Computed values

r2SCAN with a full core hole run on amorphous Ga-Zn-O with Ga:Zn = 1:1, O atom (neighbours Ga at 1.92 Å (which has 4 O), Ga at 1.93 Å (4 O), Zn at 2.08 Å (4 O), Ga at 2.18 Å (5 O)), undefected host, quenched structure no. 3, broadening width 1 eV, energies corrected to reproduce the experimental peak in ZnO (remark: not checked against measurements; a learned potential made the glass) finished: O K-edge absorption cross section at the 1st of 2 peaks = 2.01 Mb, O K-edge absorption cross section at the 2nd of 2 peaks = 1.03 Mb
r2SCAN with half a core hole run on amorphous In-Ga-Zn oxide (In:Ga:Zn = 1:3:2), O atom (neighbours Ga at 1.82 Å (which has 4 O), Ga at 1.83 Å (4 O), Zn at 1.97 Å (4 O)), defect-free, quenched sample 5, 1 eV broadening, energy scale calibrated to ZnO's measured peak (remark: not checked against measurements; a learned potential made the glass) finished: O K-edge absorption cross section at the 1st of 2 peaks = 1.63 Mb, O K-edge absorption cross section at the 2nd of 2 peaks = 0.52 Mb
r2SCAN with half a core hole run on non-crystalline InGaZnO4 formed by cooling at 3 kelvin per picosecond, O atom (of a hydroxyl; neighbours Ga at 1.95 Å (which has 5 O), In at 2.12 Å (6 O); H at 0.982 Å; 0.98 Å from the defect) at interstitial H (charge +1; as a hydroxyl; nearest metals Ga at 2.3 Å, Ga at 2.6 Å, In at 2.8 Å, Zn at 2.9 Å and In at 3.0 Å), 1 eV broadening, energies calibrated against the measured ZnO peak (remark: not checked against measurements; a learned potential made the glass; includes a lasting rearrangement of the glass) finished: O K-edge absorption cross section at the 1st of 3 peaks = 0.60 Mb, O K-edge absorption cross section at the 2nd of 3 peaks = 1.31 Mb, photoabsorption cross-section σ at the 3rd of 3 O K-edge peaks = 1.38 Mb
LAK with a full core hole on r2SCAN geometries run on amorphous 5:1:3 indium-gallium-zinc oxide, O atom (neighbours Zn at 1.95 Å (which has 4 O), In at 2.10 Å (5 O), In at 2.20 Å (5 O), In at 2.37 Å (6 O); 1.8 Å from the defect) at an O vacancy (charge +2; the missing O was bonded to 2 In and 2 Zn; nearest metals Zn at 1.8 Å, Zn at 2.0 Å, In at 2.4 Å, In at 2.4 Å and Ga at 3.1 Å), 1 eV broadening, energies calibrated against the measured ZnO peak (remark: not checked against measurements; a learned potential made the glass; includes a lasting rearrangement of the glass) finished: O K-edge absorption cross section at the 1st of 3 peaks = 0.92 Mb, O K-edge absorption cross section at the 2nd of 3 peaks = 0.84 Mb, photoabsorption cross-section σ at the 3rd of 3 O K-edge peaks = 0.42 Mb
r2SCAN with a full core hole run on amorphous In2O3, O atom (neighbours In at 2.09 Å (which has 6 O), In at 2.12 Å (6 O), In at 2.16 Å (6 O), In at 2.26 Å (6 O)), defect-free, quenched sample 6, 1 eV broadening, energy scale calibrated to ZnO's measured peak (remark: not checked against measurements; a learned potential made the glass) finished: O K-edge absorption cross section at the 1st of 2 peaks = 1.04 Mb, O K-edge absorption cross section at the 2nd of 2 peaks = 0.89 Mb
r2SCAN with half a core hole run on amorphous 2:1:3 indium-gallium-zinc oxide, O atom (neighbours Zn at 1.94 Å (which has 4 O), Zn at 1.97 Å (4 O), In at 2.08 Å (5 O), Zn at 2.47 Å (5 O); 3.86 Å from the defect) at an O vacancy (charge +2; the missing O was bonded to 1 In and 3 Zn; nearest metals Zn at 1.9 Å, Zn at 2.1 Å, In at 2.5 Å, Zn at 2.6 Å and Zn at 3.1 Å), 1 eV broadening, energies calibrated against the measured ZnO peak (remark: not checked against measurements; a learned potential made the glass) finished: O K-edge absorption cross section at the 1st of 2 peaks = 1.04 Mb, O K-edge absorption cross section at the 2nd of 2 peaks = 0.84 Mb
LAK with a full core hole on r2SCAN geometries run on amorphous 1:4:1 indium-gallium-zinc oxide, O atom (neighbours Ga at 1.81 Å (which has 4 O), Ga at 1.89 Å (6 O), Zn at 2.05 Å (5 O)), undefected host, quenched structure no. 8, broadening width 1 eV, energies corrected to reproduce the experimental peak in ZnO (remark: not checked against measurements; a learned potential made the glass) finished: O K-edge absorption cross section at the 1st of 3 peaks = 1.18 Mb, O K-edge absorption cross section at the 2nd of 3 peaks = 0.69 Mb, photoabsorption cross-section σ at the 3rd of 3 O K-edge peaks = 0.49 Mb
r2SCAN with a full core hole run on amorphous In-Ga-O with In:Ga = 1:2, O atom (neighbours Ga at 1.86 Å (which has 4 O), Ga at 1.89 Å (5 O), In at 2.10 Å (5 O); 2.72 Å from the defect) at an O vacancy (charge 0; the missing O was bonded to 2 Ga; nearest metals Ga at 1.6 Å, Ga at 1.7 Å, Ga at 2.6 Å, In at 3.3 Å and In at 3.5 Å), 1 eV broadening, energies calibrated against the measured ZnO peak (remark: not checked against measurements; a learned potential made the glass) finished: O K-edge absorption cross section at the 1st of 3 peaks = 1.24 Mb, O K-edge absorption cross section at the 2nd of 3 peaks = 0.68 Mb, photoabsorption cross-section σ at the 3rd of 3 O K-edge peaks = 0.44 Mb
r2SCAN with half a core hole run on amorphous In-Ga-O with In:Ga = 2:1, O atom (neighbours In at 2.08 Å (which has 5 O), In at 2.10 Å (6 O), In at 2.24 Å (6 O); 2.49 Å from the defect) at an O vacancy (charge 0; the missing O was bonded to 4 In; nearest metals In at 1.9 Å, In at 2.1 Å, In at 2.2 Å, In at 2.6 Å and In at 3.6 Å), 1 eV broadening, energies calibrated against the measured ZnO peak (remark: not checked against measurements; a learned potential made the glass; it may ionize in a larger cell) finished: O K-edge absorption cross section at the 1st of 3 peaks = 1.22 Mb, O K-edge absorption cross section at the 2nd of 3 peaks = 0.74 Mb, photoabsorption cross-section σ at the 3rd of 3 O K-edge peaks = 0.73 Mb
LAK with a full core hole on r2SCAN geometries run on amorphous Ga-Zn-O with Ga:Zn = 1:5, O atom (neighbours Ga at 1.89 Å (which has 4 O), Zn at 1.97 Å (3 O), Zn at 2.06 Å (4 O), Zn at 2.28 Å (5 O); 2.22 Å from the defect) at an O vacancy (charge +2; the missing O was bonded to 4 Zn; nearest metals Zn at 2.1 Å, Zn at 2.4 Å, Zn at 2.6 Å, Zn at 3.0 Å and Ga at 3.2 Å), 1 eV broadening, energies calibrated against the measured ZnO peak (remark: not checked against measurements; a learned potential made the glass; includes a lasting rearrangement of the glass) finished: O K-edge absorption cross section at the 1st of 5 peaks = 1.14 Mb, O K-edge absorption cross section at the 2nd of 5 peaks = 1.05 Mb, photoabsorption cross-section σ at the 3rd of 5 O K-edge peaks = 0.76 Mb, maximum cross-section of the 4th of 5 peaks in the O K-edge absorption spectrum = 0.42 Mb, maximum cross-section of the 5th of 5 peaks in the O K-edge absorption spectrum = 0.46 Mb
LAK with a full core hole on r2SCAN geometries run on amorphous 5:1:6 indium-gallium-zinc oxide, mean spectrum of 8 random O atoms, undefected host, quenched structure no. 5, broadening width 1 eV, energies corrected to reproduce the experimental peak in ZnO (remark: not checked against measurements; a learned potential made the glass) finished: O K-edge absorption cross section at the 1st of 2 peaks = 0.82 Mb, O K-edge absorption cross section at the 2nd of 2 peaks = 0.74 Mb
LAK with a full core hole on r2SCAN geometries run on amorphous 3:1:2 indium-gallium-zinc oxide, O atom (neighbours In at 2.08 Å (which has 5 O), In at 2.11 Å (4 O), In at 2.15 Å (5 O); 2.4 Å from the defect) at an O vacancy (charge 0; the missing O was bonded to 4 In; nearest metals In at 1.7 Å, In at 2.1 Å, In at 2.2 Å, In at 2.4 Å and Ga at 3.4 Å), 1 eV broadening, energies calibrated against the measured ZnO peak (remark: not checked against measurements; a learned potential made the glass; includes a lasting rearrangement of the glass) finished: O K-edge absorption cross section at the 1st of 4 peaks = 0.68 Mb, O K-edge absorption cross section at the 2nd of 4 peaks = 0.71 Mb, photoabsorption cross-section σ at the 3rd of 4 O K-edge peaks = 0.70 Mb, maximum cross-section of the 4th of 4 peaks in the O K-edge absorption spectrum = 0.41 Mb
r2SCAN with a full core hole run on amorphous In-Zn-O with In:Zn = 2:1, O atom (neighbours Zn at 1.93 Å (which has 4 O), Zn at 2.12 Å (4 O), In at 2.12 Å (5 O), In at 2.24 Å (6 O)), undefected host, quenched structure no. 6, broadening width 1 eV, energies corrected to reproduce the experimental peak in ZnO (remark: not checked against measurements; a learned potential made the glass) finished: O K-edge absorption cross section at the 1st of 2 peaks = 1.15 Mb, O K-edge absorption cross section at the 2nd of 2 peaks = 0.82 Mb
r2SCAN with a full core hole run on amorphous In-Ga-O with In:Ga = 1:5, O atom (neighbours Ga at 1.85 Å (which has 4 O), Ga at 1.90 Å (5 O), In at 2.10 Å (6 O); 2.37 Å from the defect) at an O vacancy (charge +2; the missing O was bonded to 1 In and 2 Ga; nearest metals In at 2.3 Å, Ga at 2.5 Å, Ga at 2.9 Å, Ga at 3.1 Å and Ga at 3.3 Å), 1 eV broadening, energies calibrated against the measured ZnO peak (remark: not checked against measurements; a learned potential made the glass; includes a lasting rearrangement of the glass) finished: O K-edge absorption cross section at the 1st of 5 peaks = 0.82 Mb, O K-edge absorption cross section at the 2nd of 5 peaks = 0.80 Mb, photoabsorption cross-section σ at the 3rd of 5 O K-edge peaks = 0.86 Mb, maximum cross-section of the 4th of 5 peaks in the O K-edge absorption spectrum = 0.62 Mb, maximum cross-section of the 5th of 5 peaks in the O K-edge absorption spectrum = 0.57 Mb
r2SCAN with half a core hole run on amorphous In-Ga-Zn oxide (In:Ga:Zn = 3:1:1), O atom (neighbours Zn at 2.02 Å (which has 5 O), In at 2.18 Å (6 O), In at 2.25 Å (6 O), In at 2.25 Å (6 O)), defect-free, quenched sample 7, 1 eV broadening, energy scale calibrated to ZnO's measured peak (remark: not checked against measurements; a learned potential made the glass) finished: O K-edge absorption cross section at the 1st of 2 peaks = 1.49 Mb, O K-edge absorption cross section at the 2nd of 2 peaks = 1.00 Mb
LAK with a full core hole on r2SCAN geometries run on amorphous In-Zn-O with In:Zn = 1:3, O atom (neighbours Zn at 1.90 Å (which has 3 O), Zn at 2.01 Å (4 O), Zn at 2.02 Å (4 O), Zn at 2.04 Å (4 O); 2.41 Å from the defect) at an O vacancy (charge +2; the missing O was bonded to 4 Zn; nearest metals Zn at 1.9 Å, Zn at 2.1 Å, Zn at 2.4 Å, Zn at 2.9 Å and Zn at 2.9 Å), 1 eV broadening, energies calibrated against the measured ZnO peak (remark: not checked against measurements; a learned potential made the glass) finished: O K-edge absorption cross section at the 1st of 4 peaks = 0.99 Mb, O K-edge absorption cross section at the 2nd of 4 peaks = 0.49 Mb, photoabsorption cross-section σ at the 3rd of 4 O K-edge peaks = 0.51 Mb, maximum cross-section of the 4th of 4 peaks in the O K-edge absorption spectrum = 0.41 Mb
LAK with a full core hole on r2SCAN geometries run on amorphous Ga-Zn-O with Ga:Zn = 1:2, O atom (neighbours Ga at 1.88 Å (which has 4 O), Zn at 1.92 Å (4 O), Zn at 2.05 Å (4 O), Zn at 2.18 Å (5 O)), undefected host, quenched structure no. 1, broadening width 1 eV, energies corrected to reproduce the experimental peak in ZnO (remark: not checked against measurements; a learned potential made the glass) finished: O K-edge absorption cross section at the 1st of 2 peaks = 0.81 Mb, O K-edge absorption cross section at the 2nd of 2 peaks = 0.97 Mb
r2SCAN with a full core hole run on amorphous Ga2O3, O atom (neighbours Ga at 1.77 Å (which has 4 O), Ga at 1.78 Å (4 O); 1.89 Å from the defect) at an O vacancy (charge +2; the missing O was bonded to 3 Ga; nearest metals Ga at 2.4 Å, Ga at 2.7 Å, Ga at 2.8 Å, Ga at 3.0 Å and Ga at 3.0 Å), 1 eV broadening, energy scale calibrated to ZnO's measured peak (remark: not checked against measurements; a learned potential made the glass) finished: O K-edge absorption cross section at the 1st of 4 peaks = 1.08 Mb, O K-edge absorption cross section at the 2nd of 4 peaks = 0.74 Mb, photoabsorption cross-section σ at the 3rd of 4 O K-edge peaks = 0.58 Mb, maximum cross-section of the 4th of 4 peaks in the O K-edge absorption spectrum = 0.43 Mb
r2SCAN with a full core hole run on amorphous In-Ga-O with In:Ga = 1:1, O atom (neighbours Ga at 1.89 Å (which has 4 O), Ga at 1.93 Å (4 O), Ga at 1.94 Å (4 O); 2.34 Å from the defect) at an O vacancy (charge 0; the missing O was bonded to 2 In and 2 Ga; nearest metals In at 2.0 Å, Ga at 2.0 Å, Ga at 2.4 Å, In at 2.9 Å and In at 3.4 Å), 1 eV broadening, energies calibrated against the measured ZnO peak (remark: not checked against measurements; a learned potential made the glass) finished: O K-edge absorption cross section at the 1st of 3 peaks = 1.21 Mb, O K-edge absorption cross section at the 2nd of 3 peaks = 0.81 Mb, photoabsorption cross-section σ at the 3rd of 3 O K-edge peaks = 0.45 Mb
r2SCAN with half a core hole run on amorphous Ga-Zn-O with Ga:Zn = 5:1, O atom (of a hydroxyl; neighbours Ga at 1.89 Å (which has 4 O), Ga at 1.89 Å (4 O); H at 0.973 Å; 0.97 Å from the defect) at interstitial H (charge +1; as a hydroxyl; nearest metals Ga at 2.4 Å, Ga at 2.4 Å, Ga at 2.8 Å, Ga at 3.0 Å and Ga at 3.1 Å), 1 eV broadening, energies calibrated against the measured ZnO peak (remark: not checked against measurements; a learned potential made the glass) finished: peak photoabsorption cross section in the single-peaked O K-edge spectrum = 1.68 Mb
r2SCAN with half a core hole run on amorphous 2:2:1 indium-gallium-zinc oxide, O atom (neighbours Ga at 1.89 Å (which has 5 O), Zn at 2.01 Å (5 O), In at 2.07 Å (6 O), In at 2.15 Å (6 O)), undefected host, quenched structure no. 5, broadening width 1 eV, energies corrected to reproduce the experimental peak in ZnO (remark: not checked against measurements; a learned potential made the glass) finished: O K-edge absorption cross section at the 1st of 3 peaks = 1.16 Mb, O K-edge absorption cross section at the 2nd of 3 peaks = 0.75 Mb, photoabsorption cross-section σ at the 3rd of 3 O K-edge peaks = 0.88 Mb
r2SCAN with a full core hole run on amorphous In-Ga-Zn oxide (In:Ga:Zn = 3:2:1), O atom (of a hydroxyl; neighbours Zn at 2.05 Å (which has 5 O), In at 2.16 Å (6 O), In at 2.63 Å (6 O); H at 0.975 Å; 0.97 Å from the defect) at interstitial H (charge +1; as a hydroxyl; nearest metals Zn at 2.4 Å, Ga at 2.5 Å, In at 2.6 Å, In at 2.9 Å and Ga at 3.0 Å), 1 eV broadening, energy scale calibrated to ZnO's measured peak (remark: not checked against measurements; a learned potential made the glass) finished: O K-edge absorption cross section at the 1st of 2 peaks = 1.00 Mb, O K-edge absorption cross section at the 2nd of 2 peaks = 1.36 Mb
r2SCAN with half a core hole run on amorphous 4:1:1 indium-gallium-zinc oxide, O atom (neighbours Ga at 1.89 Å (which has 4 O), Ga at 1.89 Å (4 O), In at 2.27 Å (5 O), In at 2.28 Å (6 O); 2.49 Å from the defect) at an O vacancy (charge +2; the missing O was bonded to 3 In and 1 Ga; nearest metals Ga at 2.3 Å, In at 2.6 Å, In at 2.6 Å, In at 2.6 Å and Zn at 2.7 Å), 1 eV broadening, energies calibrated against the measured ZnO peak (remark: not checked against measurements; a learned potential made the glass) finished: O K-edge absorption cross section at the 1st of 2 peaks = 1.02 Mb, O K-edge absorption cross section at the 2nd of 2 peaks = 1.39 Mb
r2SCAN with a full core hole run on amorphous 1:3:6 indium-gallium-zinc oxide, O atom (neighbours Ga at 1.82 Å (which has 4 O), Zn at 2.00 Å (5 O), Zn at 2.01 Å (4 O), Zn at 2.41 Å (5 O)), undefected host, quenched structure no. 8, broadening width 1 eV, energies corrected to reproduce the experimental peak in ZnO (remark: not checked against measurements; a learned potential made the glass) finished: O K-edge absorption cross section at the 1st of 4 peaks = 1.05 Mb, O K-edge absorption cross section at the 2nd of 4 peaks = 0.94 Mb, photoabsorption cross-section σ at the 3rd of 4 O K-edge peaks = 0.46 Mb, maximum cross-section of the 4th of 4 peaks in the O K-edge absorption spectrum = 0.43 Mb
r2SCAN with a full core hole run on amorphous 2:3:1 indium-gallium-zinc oxide, O atom (neighbours Ga at 1.80 Å (which has 4 O), Ga at 1.85 Å (4 O), In at 2.28 Å (5 O); 3.38 Å from the defect) at an O vacancy (charge +2; the missing O was bonded to 1 In and 2 Ga; nearest metals Ga at 2.4 Å, In at 2.5 Å, Ga at 3.4 Å, In at 3.4 Å and Ga at 3.4 Å), 1 eV broadening, energies calibrated against the measured ZnO peak (remark: not checked against measurements; a learned potential made the glass; includes a lasting rearrangement of the glass) finished: O K-edge absorption cross section at the 1st of 3 peaks = 0.85 Mb, O K-edge absorption cross section at the 2nd of 3 peaks = 1.05 Mb, photoabsorption cross-section σ at the 3rd of 3 O K-edge peaks = 0.37 Mb
r2SCAN with half a core hole run on amorphous In-Zn-O with In:Zn = 1:2, O atom (neighbours Zn at 1.95 Å (which has 4 O), Zn at 1.96 Å (4 O), Zn at 2.01 Å (4 O), In at 2.28 Å (7 O)), undefected host, quenched structure no. 3, broadening width 1 eV, energies corrected to reproduce the experimental peak in ZnO (remark: not checked against measurements; a learned potential made the glass) finished: O K-edge absorption cross section at the 1st of 2 peaks = 0.97 Mb, O K-edge absorption cross section at the 2nd of 2 peaks = 1.18 Mb
r2SCAN with half a core hole run on amorphous In-Ga-Zn oxide (In:Ga:Zn = 4:2:3), O atom (neighbours Ga at 1.91 Å (which has 4 O), Zn at 2.03 Å (4 O), In at 2.11 Å (4 O), In at 2.22 Å (5 O); 2.43 Å from the defect) at an O vacancy (charge +2; the missing O was bonded to 2 In, 1 Ga and 1 Zn; nearest metals In at 2.0 Å, Zn at 2.3 Å, Ga at 2.3 Å, In at 2.7 Å and In at 3.4 Å), 1 eV broadening, energy scale calibrated to ZnO's measured peak (remark: not checked against measurements; a learned potential made the glass; the structure isn't a minimum in HSE06) finished: O K-edge absorption cross section at the 1st of 2 peaks = 1.10 Mb, O K-edge absorption cross section at the 2nd of 2 peaks = 0.68 Mb
r2SCAN with half a core hole run on amorphous In-Ga-Zn oxide (In:Ga:Zn = 2:1:2), O atom (neighbours Zn at 2.09 Å (which has 4 O), In at 2.22 Å (5 O), In at 2.23 Å (5 O), In at 2.34 Å (7 O)), defect-free, quenched sample 5, 1 eV broadening, energy scale calibrated to ZnO's measured peak (remark: not checked against measurements; a learned potential made the glass) finished: O K-edge absorption cross section at the 1st of 3 peaks = 1.31 Mb, O K-edge absorption cross section at the 2nd of 3 peaks = 0.87 Mb, photoabsorption cross-section σ at the 3rd of 3 O K-edge peaks = 0.71 Mb
r2SCAN with half a core hole run on amorphous In-Zn-O with In:Zn = 5:1, O atom (of a hydroxyl; neighbours In at 2.26 Å (which has 6 O), In at 2.30 Å (5 O), In at 2.33 Å (6 O); H at 1.007 Å; 1.01 Å from the defect) at interstitial H (charge +1; as a hydroxyl; nearest metals In at 2.6 Å, In at 2.7 Å, In at 2.8 Å, In at 2.9 Å and In at 3.0 Å), 1 eV broadening, energies calibrated against the measured ZnO peak (remark: not checked against measurements; a learned potential made the glass) finished: O K-edge absorption cross section at the 1st of 3 peaks = 0.86 Mb, O K-edge absorption cross section at the 2nd of 3 peaks = 1.46 Mb, photoabsorption cross-section σ at the 3rd of 3 O K-edge peaks = 0.48 Mb
LAK with a full core hole on r2SCAN geometries run on amorphous In-Zn oxide (In:Zn = 1:5), O atom (neighbours Zn at 1.92 Å (which has 4 O), Zn at 1.99 Å (5 O), Zn at 2.09 Å (5 O), Zn at 2.12 Å (5 O)), defect-free, quenched sample 1, 1 eV broadening, energy scale calibrated to ZnO's measured peak (remark: not checked against measurements; a learned potential made the glass) finished: O K-edge absorption cross section at the 1st of 3 peaks = 1.17 Mb, O K-edge absorption cross section at the 2nd of 3 peaks = 0.89 Mb, photoabsorption cross-section σ at the 3rd of 3 O K-edge peaks = 0.38 Mb